DFT results

scalar-relativistic CCSD(T) gives the Co–Ru pair (neutral atoms, isolated) (lowest-lying state found, central collision (b = 0), energy in the centre-of-mass frame) (remark: not checked against measurements; less sure, as one determinant describes the pair poorly) a distance of closest approach at 1 eV of 1.670 Å, a distance of closest approach at 3 eV of 1.587 Å, a distance of closest approach at 10 eV of 1.423 Å, a distance of closest approach at 100 eV of 1.009 Å and a distance of closest approach at 300 eV of 0.802 Å.
HSE06 on r2SCAN geometries predicts that a Ga atom (neighbours O at 1.81, 1.85, 1.90 and 2.00 Å; nearest metal Ga at 2.98 Å; 2.03 Å from the defect) at an O vacancy (charge +1; the missing O was bonded to 1 In and 2 Ga; nearest metals Ga at 1.8 Å, Ga at 2.0 Å, In at 2.1 Å, Ga at 3.6 Å and Ga at 3.6 Å) in amorphous In-Ga oxide (In:Ga = 1:5) (remark: a learned potential made the glass; this form is never the stable one in HSE06) has a s-like net spin within the atom's PAW radius of 0.003 electrons, a p component of the local spin magnetization in the PAW sphere of 0.007 electrons and a spin-up minus spin-down d occupation in the atom's PAW sphere of 0.005 electrons.
DFT (PBEsol) gives Ta on Al's site in L12 Al3Sc in Pm-3m (remark: not checked against measurements) a relaxation volume of 6.4 Å³, a biaxial strain coefficient of the defect formation energy ((001) plane, tensile positive), lowest value over all orientations of -80 meV/%, an upper bound over defect orientations of the formation energy change per unit tensile biaxial strain in the (001) plane of -14 meV/%, a dE_f/dε for uniaxial stress ∥ [100] (ε > 0 in tension, min. over orientations) of -60 meV/% and a strain sensitivity of the defect formation energy under [100] uniaxial tensile stress, signed maximum over orientations of -6 meV/%.
r2SCAN meta-GGA predicts that an O atom (bonded to 1 In and 2 Ga; 3.37 Å from the defect) at interstitial H (charge -1; as a hydroxyl; nearest metals Zn at 2.2 Å, Ga at 2.2 Å, Ga at 2.6 Å, Zn at 2.8 Å and In at 3.1 Å) in InGaZnO4 (amorphous) (remark: such values missed their lab check; a learned potential made the glass; metals trap two of the electrons, and in HSE06 such forms are almost never as stable as charge +1; includes a lasting rearrangement of the glass) has a ¹⁷O NMR quadrupolar coupling parameter C_Q of 4.81 MHz and an EFG asymmetry parameter η of 0.59.
LAK on r2SCAN geometries gives an O atom (bonded to 1 Ga and 3 Zn; 2.86 Å from the defect) at an O vacancy holding one H (charge -1; as H on metal; the missing O was bonded to 1 Ga and 3 Zn; nearest metals Zn at 1.5 Å, Zn at 1.6 Å, Zn at 1.8 Å, Zn at 2.0 Å and Zn at 3.3 Å) in non-crystalline Ga-Zn oxide of metal composition Ga:Zn = 1:2 (remark: such values missed their lab check; a learned potential made the glass; metals trap two of the electrons, and in HSE06 such forms are almost never as stable as charge +1) a ¹⁷O NMR quadrupolar coupling parameter C_Q of 3.72 MHz.
rev-vdW-DF2//r2SCAN+rVV10 gives tricarbonyl(trimethylenemethane)ruthenium adsorbed on (0001)-oriented 4H-SiC whose topmost Si atoms each carry one OH (lateral cell area: 0.98 nm²) (remark: not checked against measurements; on the hexagonally stacked one of this polytype's two terraces) a molecular ΔE_ads (negative for binding) of -0.39 eV.
detailed balance with unit sticking on RPBE//rev-vdW-DF2 gives PH3/Rh(111) (remark: the same calculation in rev-vdW-DF2 missed its lab check on binding energies) a log10 of the desorption rate constant in s⁻¹ at 200 °C of 4.4, a log10 of the desorption rate constant in s⁻¹ at 300 °C of 6.2 and a log10 of the desorption rate constant in s⁻¹ at 400 °C of 7.5.
scalar-relativistic Hartree-Fock predicts that the B–Ag pair (neutral atoms, isolated) (lowest electronic state found, relative to the separated-atom limit) (remark: not checked against measurements) has an interatomic potential at 0.9 Å of 59.13 eV, an interatomic potential at 1 Å of 35.97 eV, an interatomic potential at 1.1 Å of 22.46 eV, an interatomic potential at 1.2 Å of 14.30 eV, an interatomic potential at 1.3 Å of 9.198 eV and an interatomic potential at 1.4 Å of 5.901 eV.
PBEsol on r2SCAN+rVV10 geometries gives a freestanding (111)-oriented monoclinic Hf0.5Zr0.5O2 (P21/c) thin film with a thickness of 5 cation layers (Hf/Zr alternating plane by plane, after adsorption of 5 H2O per side per 49 Å² cell) (remark: the same calculation in r2SCAN+rVV10 missed its lab check) a γ_surf (mean of both faces, relative to the crystal and free H2O at 0 K) of -0.5 J/m^2 and a binding energy per adsorbed H2O relative to the pristine film (negative for favorable binding) of -1.145 eV.
HSE06 on r2SCAN+rVV10 geometries gives a free-standing (001) film of 6 cation layers cut from polar orthorhombic (Pca21) HfO2 (polar axis c, with 2 NH3 taken up on each face per 26 Å² cell, faces named by its polarization as cut) (remark: not checked against measurements; the lowest empty level may be a vacuum state; the film left that phase as it relaxed, and what it became depends on the search; sensitive to the arrangement of H; the k-mesh can miss a band edge) an electron affinity (EA) on the face with positive polarisation charge of 0.59 eV, an electron affinity χ of the negatively poled surface of 0.57 eV and a calculated E_gap (counting any surface states) of 4.4 eV.
DFT (PBEsol) predicts that aluminum substituted for titanium at the (131) twin boundary in C54-structured TiSi2 (Γ = 1/0.73 atoms/nm², orthorhombic axes labelled so that a < b < c) (remark: not checked against measurements) has a solute-induced change in the work of separation per solute atom in the Rice-Wang model, lowest-energy site on either fracture surface (negative = embrittling) of -1.56 eV.
transition-state theory on optB88-vdW//r2SCAN+rVV10 predicts that (cyclopentadienyl)tris(dimethylamido)hafnium adsorbed on a full inhibitor layer of HCOOH (bound by HCOOH + OH* → CHO2* + H2O; 4.1 per nm²), less one molecule per cell, on amorphous SiO2 surface with an OH density of 4.1 nm⁻² (lateral cell area: 1.45 nm²) (remark: not checked against measurements; one patch of a glass that a learned potential made; the slab has a lower form; with estimated vibrations) has an Arrhenius desorption activation energy of the intact molecule at 250 °C of 1.17 eV, a log10 of the rate coefficient for molecular desorption in s⁻¹ at 150 °C of 5.1, a log10 of the rate coefficient for molecular desorption in s⁻¹ at 250 °C of 7.8 and a log10 of the rate coefficient for molecular desorption in s⁻¹ at 350 °C of 9.6.
RPBE//rev-vdW-DF2 predicts that intermetallic WAl12 in Im-3 has a heat of formation at 298 K from harmonic phonons of -0.072 eV per atom.
DFT (PBEsol) predicts that GaN (wurtzite), Sb content 4.17% of cation sites (zero stress, single Ga46Sb2N48 SQS, homogeneous polarization switching via the nonpolar h-BN-like phase) (remark: not checked against measurements) has a reaction energy of polarization switching, E_final − E_initial, without dopant rearrangement of 0.0 meV per formula unit and a Psp (half the switching charge along c) of 128.5 μC/cm².
harmonic transition-state theory on optB88-vdW//rev-vdW-DF2 gives the reaction cyclo[CH(Si)CHCHCHCH]* → (Cp)* + Si* on Si-terminated Mo3Si(110) (remark: the same calculation in rev-vdW-DF2 missed its lab check on barriers) a 200 °C forward rate constant, log10(k/s⁻¹) of 9.1, a 300 °C forward rate constant, log10(k/s⁻¹) of 9.7, a 400 °C forward rate constant, log10(k/s⁻¹) of 10.1 and a log10 of the site-normalized backward rate constant in s⁻¹ at unit coverages, 300 °C of 6.9.
spin-polarized r2SCAN+rVV10 on geometries relaxed without spin gives a shorted capacitor of polar (Pca21) ZrO2 (001) between NiO2-ended LaNiO3(001) electrodes (8 cation planes thick, cubic perovskite LaNiO3 strained to fit the film, abrupt single-domain model, polarization counted from cubic fluorite) (remark: the same calculation in HSE06 missed its lab check; the electrode is strained by up to 5.7%; an electrode reconstructed; carriers spilled into the film in r2SCAN+rVV10, so barriers and fields reflect a pinned band edge, not the interface) a Schottky barrier for electrons ΦBn (P away from the contact) of 4.42 eV, an n-type Schottky barrier with polarisation pointing towards the interface of 4.10 eV, a p-type Schottky barrier with polarisation pointing away from the interface of 0.00 eV and a hole SBH at the interface on the head side of the polarization vector of 0.32 eV.
LAK on r2SCAN geometries predicts that a Zn atom (neighbours O at 1.92, 1.92 and 2.00 Å; nearest metal Ga at 2.68 Å; 1.82 Å from the defect) at an O vacancy (charge +1; the missing O was bonded to 1 Ga and 2 Zn; nearest metals Ga at 1.6 Å, Zn at 1.8 Å, Zn at 2.3 Å, Ga at 3.1 Å and Ga at 3.5 Å) in non-crystalline Ga-Zn oxide of metal composition Ga:Zn = 1:1 (remark: not checked against measurements; a learned potential made the glass; the isotropic part lacks core polarization; this form is never the stable one in HSE06) has an isotropic part of the ⁶⁷Zn hyperfine interaction of 69.0 MHz, a ⁶⁷Zn hyperfine principal value (smallest in magnitude) of 56.0 MHz, a ⁶⁷Zn hyperfine coupling Ayy (intermediate-magnitude principal value) of 62.0 MHz and a largest-magnitude principal component of the zinc-67 hyperfine interaction of 88.0 MHz.
DLPNO-CCSD(T)/CBS//B3LYP-D4 plus ωB97M-V/SMD solvation gives the Si(OH)3-OB(OH)2 + F⁻ reaction in water (Si-O cleavage, borosilicate glass cluster model) (3 added explicit waters, c(etchant) = 1 mol/L, along the associative path) (remark: this method missed its lab check) a G_rel of the reactant complex (RC) at 25 °C, with the infinitely separated reactants set to zero of 12.0 kJ/mol, a free energy of the Si–F bond-forming transition state TS1 relative to the isolated reactants at 25 °C of 37.7 kJ/mol, a Gibbs free energy change for forming the intermediate adduct from the separated reactants at 25 °C of 8.7 kJ/mol, a Gibbs free energy of TS2 (Si–O bond cleavage) relative to the separated reactants at 25 °C of 46.4 kJ/mol and a Gibbs free energy of the product complex relative to the separated reactants at 25 °C of 14.4 kJ/mol.
PBEsol + spin-orbit coupling + Landauer transport predicts that the (10-13)[1-210] symmetric tilt grain boundary in hcp Hf (remark: the same calculation in r2SCAN missed its lab check) has a RA of 2.61 fΩ m², a ⟨R⟩, average electron reflection probability of 59.8 % and a specific Landauer conductance (per unit area) of 0.2292 ×10¹⁵ S/m².
r2SCAN+rVV10//rev-vdW-DF2 gives breakdown of Mo(C2H5)F4 already adsorbed on molybdenum (110) into MoF4* and C2H5* (remark: this method puts whole depositions too far uphill) an energy change of the surface reaction, each species adsorbed on its own of -0.84 eV.
LC-ωPBE-D3(BJ)/SMD//B3LYP-D4 gives the oxidation of Si(SiH3)F2-SiH3 (a cluster analogue of silicon) at its Si-Si linkage by H2O2 plus NH3 in aqueous media (stepwise oxidation mechanism, with 3 additional explicit waters, etchant as a preformed complex at 1 M) (remark: this method missed its lab check) a G_rel of the reactant complex (RC) at 25 °C, with the infinitely separated reactants set to zero of 22.8 kJ/mol, a free energy of TS1 (Si–O formation with H transfer) relative to the isolated reactants at 25 °C of 22.9 kJ/mol, a Gibbs free energy change for forming the intermediate adduct from the separated reactants at 25 °C of -8.1 kJ/mol, a Gibbs energy at 25 °C of the 2nd TS (forming bond Si–O, breaking bonds Si–Si and O–O) minus that of the separated reactants of 41.9 kJ/mol and a Gibbs free energy of the product complex relative to the separated reactants at 25 °C of -552.1 kJ/mol.
ωB97X-D3(BJ) predicts that gaseous RuCl (name: ruthenium monochloride) has a Hirshfeld charge on Ru of 0.36 e, a Hirshfeld charge on Cl of -0.36 e, a Hirshfeld spin on Ru of 2.89 and a Hirshfeld spin on Cl of 0.11.
DFT-LDA gives La–Ti co-doped polar o-phase HfO2 (Pca2_1) with La on 12.5% and Ti on 6.25% of cation sites, compensated by vacancies on 3.12% of O sites (zero stress, single Hf26La4Ti2O62 SQS, single domain, axis 1 ∥ long axis, axis 3 ∥ P (fluorite reference)) (remark: not checked against measurements; the polar phase is strongly distorted; uncertain, as one strain is very soft; functionals disagree widely) a piezo coefficient d33 of -0.6 pm/V.
RPBE gives the CsCl-type RuAl(110) / Si (7.9 atoms/nm²) / CsCl-type RuAl(110) stack (stacking from bottom to top, close-packed rows parallel) (remark: the same calculation in r2SCAN missed its lab check; an idealized interface; the parted faces rebuild) a smallest work of separation among the possible fracture planes of 3.49 J/m^2.